Simulation summary

the aqueous oxidation of the Si-H bond of Si(OSiH3)3-H (a cluster model of silicon's native oxide) by H2O2 with NH3, 3 further explicit waters, etchant at 1 mol/L, its parts already together, multistep oxidation; ωB97M-V/SMD//B3LYP-D4 (remark: this method missed its lab check); electronic energy of the entrance-channel complex relative to the separated-reactant asymptote -29.0 kJ mol⁻¹; electronic energy of TS1 (Si–O bond formation) relative to the isolated reactants -1.6 kJ mol⁻¹; ΔEel(separated reactants → intermediate adduct) -48.4 kJ mol⁻¹; electronic energy of the second transition state relative to the separated reactants (H-O forms, Si-H breaks and O-O breaks) 23.5 kJ/mol; relative electronic energy of the product complex (separated reactants set to zero) -504.6 kJ mol⁻¹
amorphous HfO₂ surface with an OH density of 6.7 nm⁻², reaction [C4H9S]* + Hf(OtBu)4 → OtBu* + [C4H9S]Hf(OtBu)3 (Hf(OtBu)4 = tetrakis(tert-butoxo)hafnium) at a full inhibitor layer of butanethiol (bound by BuSH + OH* → C4H9S* + H2O; 3.3 per nm²), 1.19 nm² of surface per supercell; ωB97M-V//r²SCAN+rVV10 (remark: not checked against measurements; one patch of a glass that a learned potential made); adsorbed-product state energy with respect to the isolated reactants -0.75 eV
amorphous InGaZnO4 of low density (5.24 g/cm³), In atom (bonded to 5 O at 2.02 to 2.36 Å), defect-free, quenched sample 4; HSE06 on r²SCAN geometries (remark: such values missed their lab check, which had only other elements; a learned potential made the glass); C_Q (e²qQ/h) of ¹¹⁵In 155 MHz
β-silicon nitride in No. 176, Bi-on-Si substitution (Bi_{Si}); HSE06 (remark: spin-orbit coupling matters here, and is left out; a charge may not be stable; the host's gap may be too narrow; this method missed its lab check); (-2/-1) level relative to the valence band maximum 4.85 eV; (-2/-1) level's depth below the conduction band minimum 0.91 eV; (-3/-2) level relative to the valence band maximum 5.07 eV; (-3/-2) level's depth below the conduction band minimum 0.70 eV
dissociation of adsorbed CH₂NH₂ into adsorbed CHNH₂ and H on Ru(10-11); harmonic transition-state theory on RPBE//rev-vdW-DF2; log10 of the rate constant of the forward reaction in s⁻¹ at 200 °C 10.2; log10 of the rate constant of the forward reaction in s⁻¹ at 300 °C 10.7; log10 of the rate constant of the forward reaction in s⁻¹ at 400 °C 11.1; lg(k_rev/s⁻¹) at 300 °C, site-normalised, unit coverages 7.1
SiH adsorbed on the Si-terminated C54 TiSi₂(111) surface; r²SCAN+rVV10//rev-vdW-DF2 (remark: the same calculation in rev-vdW-DF2 missed its lab check); formation energy relative to SiH₄(g) and H₂(g) -0.06 eV
an O vacancy with added N near the interface of amorphous HfO2 on amorphous InGa3Zn2O8, 0.2 Å into the amorphous HfO2 from interface 1; HISS (remark: one site in one model; includes a wider rearrangement of the stack; a lower structure may be missing; not checked against measurements); nitrogen binding energy (positive when bound, relative to the free atom) for a charge-conserving reaction at q = +2 2.46 eV; N binding energy with EF at the conduction band edge of a-InGa₃Zn₂O₈ (free-atom reference, positive = bound) 3.67 eV
gaseous Ru(NMe2)⁺, quintet, cation of: (dimethylamido)ruthenium; ωB97X-D3(BJ) (remark: a ground state's spin is unsure); Ru–N interatomic distance 1.929 Å
amorphous In-Ga-Zn oxide (In:Ga:Zn = 3:1:2), In atom (bonded to 5 O at 2.09 to 2.31 Å), defect-free, quenched sample 2; HSE06 on r²SCAN geometries (remark: such values missed their lab check, which had only other elements; a learned potential made the glass); C_Q (e²qQ/h) of ¹¹⁵In -222 MHz
α-AlF₃(01-12) at its fivefold-coordinated site, reaction Al* + 3 F* + HCOOH(g) → Al vacancy + AlF2(HCOO)(g) + HF(g) at a top Al atom (originally bonded to 5 F), periodic surface cell, 1.92 nm² in area; RPBE//r²SCAN+rVV10 (remark: r2SCAN+rVV10 missed its lab check on which materials etch); ΔE_overall per atom removed 3.07 eV
wurtzite-type Al₀.₇₅Sc₀.₂₅N with gadolinium substituted on 12.5% of the cation sites, zero pressure, one Al₃₀Sc₁₂Gd₆N₄₈ SQS; r²SCAN+rVV10; (Z*11 + Z*22)/2 of Al, mean, with axis 3 along c 2.65 e; mean Born effective charge of aluminum parallel to the c axis 2.77 e; (Z*11 + Z*22)/2 of Gd, mean, with axis 3 along c 3.15 e; mean Born effective charge of gadolinium parallel to the c axis 3.43 e; (Z*11 + Z*22)/2 of Sc, mean, with axis 3 along c 3.04 e; mean Born effective charge of scandium parallel to the c axis 3.32 e
dissociative (e, 2e) ionisation of an isolated Ir(allyl) molecule into allyl⁺ and atomic iridium; CCSD(T)//ωB97X-D3(BJ) (remark: not checked against measurements; some of this molecule's thresholds have a large triples correction; includes a large, rough spin-orbit shift); minimum energy thermochemically required for the reaction at 0 K 11.36 eV
α-quartz SiO2 in P3221, interstitial Pt, charge +1, spin 1/2, about C2 symmetry, nucleus: Pt with 2 O at 2.05 Å, part of the defect and with the most spin; PBEsol on HSE06 geometries (remark: transition-metal guests' couplings missed their lab check; much of the isotropic part may be the PAW potential's error; the orbital term is left out, and may be large); A_iso(¹⁹⁵Pt) 8052 MHz
antipolar orthorhombic (Pbca) ZrO2 with Ca on 3.12% of the cation sites and compensating vacancies on 1.56% of the O sites, clamped to the polar phase's (111) plane at +2% biaxial strain, in its own lowest orientation, one quasi-random Zr31CaO63 cell; PBEsol (remark: not checked against measurements); smallest of the three pseudocubic lattice parameters 5.084 Å; intermediate edge length of the pseudocubic cell 5.126 Å; long-axis lattice parameter of the pseudocubic cell 5.301 Å
the reaction SiCl3N(CH3)2* → N(CH3)2* + SiCl3* on Si-terminated IrSi(011) (axes b < a < c); r²SCAN+rVV10//rev-vdW-DF2 (remark: not checked against measurements); ΔrE for separately adsorbed species -1.08 eV
Ta(N(CH3)2)3(NH2) adsorbed on N-terminated ε-TaN(10-11); rev-vdW-DF2; q_ads (Bader) -0.31 e; work-function difference between the surface with and without the adsorbate, one adsorbate per 1.96 nm² -0.88 eV; largest harmonic frequency of the adsorbed species 3465 cm⁻¹